Within r²SCAN+U, the (012) facet of LaCuO$_{3}$ [Ibca, #73] is found to have a valence band maximum below the vacuum level of 5.07 eV.